formula; space group; case; method; ionization potential [eV]
(010) Ca₂Fe₃O₈ surface; P-1; outermost layer O, subsurface O and Fe, from the bulk band edges; r2SCAN+U; 5.82